We ran r2SCAN+rVV10 on AlV$_2$O$_6$F·2H$_2$O (1 1 $\bar{1}$) (C2/m, no. 12) and found that its surface energy is 0.62 J/m². When the neutral point defect Vac$_{\mathrm{N}}$ in Li$_{31}$Zr$_{16}$N$_{31}$ (P3m1, no. 156) (N-rich) is calculated with r2SCAN, the formation energy is 4.24 eV. When rock-salt CaO (Fm-3m) (ion: H, by: interstitial, directions: 3) is calculated with a learned potential (on structures that it relaxed and DFT didn't), the migration barrier for interstitial H in all three directions, by a learned potential is 0.78 eV. We ran r2SCAN+rVV10 on HfGeTe (P4/nmm, no. 129) and found that its shear modulus is 65 GPa and its Young's modulus is 161 GPa.